Ru (P63/mmc), Si-H pair (Si on Ru's site and interstitial H), 96-site supercell, 2.14 Å apart, sharing 4 host neighbours, H beside 5 Ru by r²SCAN -> d_min(H-Ru) 1.85 Å